[HSE06 on r2SCAN+rVV10 geometries] orthorhombic antipolar ZrO2 (space group No. 61, Pbca) containing lanthanum on 12.5% of its cation sites and charge-balancing oxygen vacancies on 3.12% of its O sites, Zr28La4O62 SQS supercell, one configuration, matched to the polar phase's (111) plane at +2% biaxial strain, own lowest-energy orientation (remark: not checked against measurements): energy relative to the monoclinic film = -13.7 meV per formula unit